Simulation summary

According to HSE06 on r²SCAN geometries, an O atom (of a hydroxyl; neighbours Zn at 2.05 Å (which has 5 O), In at 2.22 Å (6 O), In at 2.25 Å (6 O); H at 0.967 Å; 0.97 Å from the defect) at interstitial H (charge +1; as a hydroxyl; nearest metals Zn at 2.6 Å, In at 2.7 Å, In at 2.8 Å, Ga at 3.2 Å and Ga at 3.2 Å) in amorphous InGaZnO4 of low density (5.53 g/cm³) (remark: such values missed their lab check; a learned potential made the glass; includes a lasting rearrangement of the glass) has a quadrupole coupling C_Q of ¹⁷O of -6.55 MHz and a field-gradient asymmetry η of 0.23.